{"compound": "Th2PbC", "space_group": "R-3m", "method": "the Boltzmann equation for a metal (on r2SCAN's electron-phonon coupling, with PBEsol's spin-orbit correction)", "r2SCAN electron mean free path at 300 K, including any spin-orbit correction [nm]": 3.1, "ρph(300 K) [μΩ cm]": 56.89, "line resistivity at 8 nm linewidth and 300 K (square cross-section, r2SCAN with any spin-orbit coupling correction) [μΩ cm]": 52.6, "r2SCAN Drude scattering time τ of electrons at 300 K, including any SOC correction [fs]": 5.0, "maximum-to-minimum directional resistivity ratio from r2SCAN with any spin-orbit coupling correction": 4.55, "electrical resistivity due to phonon scattering at 300 K in the direction of highest conductivity (r²SCAN plus any spin-orbit coupling correction) [μΩ cm]": 42.10}
{"compound": "C54 TiGe2", "space_group": "Fddd", "method": "phonons alone in r2SCAN, at 300 K", "r2SCAN electron mean free path at 300 K, including any spin-orbit correction [nm]": 11.2, "ρph(300 K) [μΩ cm]": 13.91, "expt.": "resistivity = 20 μΩ cm"}
{"compound": "Al2 Ge2 Nd1", "space_group": "P-3m1", "method": "phonons alone in r2SCAN, at 300 K", "r2SCAN electron mean free path at 300 K, including any spin-orbit correction [nm]": 9.4, "phonon contribution to the electrical resistivity at 300 K at the r2SCAN level, with any spin-orbit coupling (SOC) correction included [μΩ cm]": 20.16}
{"compound": "alpha-Ti", "method": "phonons alone in r2SCAN, at 300 K", "r2SCAN electron mean free path at 300 K, including any spin-orbit correction [nm]": 2.8, "phonon contribution to the electrical resistivity at 300 K at the r2SCAN level, with any spin-orbit coupling (SOC) correction included [μΩ cm]": 46.88}
{"compound": "Rh4 Sn1 Zn3", "space_group": "P4/mmm", "method": "the Boltzmann equation for a metal (on r2SCAN's electron-phonon coupling, with PBEsol's spin-orbit correction)", "r2SCAN electron mean free path at 300 K, including any spin-orbit correction [nm]": 33.8, "ρph(300 K) [μΩ cm]": 4.06, "line resistivity at 8 nm linewidth and 300 K (square cross-section, r2SCAN with any spin-orbit coupling correction) [μΩ cm]": 19.5, "r2SCAN Drude scattering time τ of electrons at 300 K, including any SOC correction [fs]": 39.2, "maximum-to-minimum directional resistivity ratio from r2SCAN with any spin-orbit coupling correction": 1.02, "electrical resistivity due to phonon scattering at 300 K in the direction of highest conductivity (r²SCAN plus any spin-orbit coupling correction) [μΩ cm]": 4.03}
{"compound": "In3 S4", "space_group": "Fd-3m", "method": "phonons alone in r2SCAN, at 300 K", "r2SCAN electron mean free path at 300 K, including any spin-orbit correction [nm]": 1.8, "phonon contribution to the electrical resistivity at 300 K at the r2SCAN level, with any spin-orbit coupling (SOC) correction included [μΩ cm]": 145.25}
{"compound": "Sc5BSe4", "space_group": "I4/m", "method": "phonons alone in r2SCAN, at 300 K", "r2SCAN electron mean free path at 300 K, including any spin-orbit correction [nm]": 6.7, "phonon contribution to the electrical resistivity at 300 K at the r2SCAN level, with any spin-orbit coupling (SOC) correction included [μΩ cm]": 29.91}
{"compound": "As1 Hf1 Si1", "space_group": "P4/nmm", "method": "the Boltzmann equation for a metal (on r2SCAN's electron-phonon coupling, with PBEsol's spin-orbit correction)", "r2SCAN electron mean free path at 300 K, including any spin-orbit correction [nm]": 8.9, "phonon contribution to the electrical resistivity at 300 K at the r2SCAN level, with any spin-orbit coupling (SOC) correction included [μΩ cm]": 19.41, "line resistivity at 8 nm linewidth and 300 K (square cross-section, r2SCAN with any spin-orbit coupling correction) [μΩ cm]": 30.5, "r2SCAN Drude scattering time τ of electrons at 300 K, including any SOC correction [fs]": 9.8, "electrical resistivity anisotropy ratio (max/min)": 4.92, "lowest principal resistivity ρ_min at 300 K (phonon scattering only) [μΩ cm]": 14.26}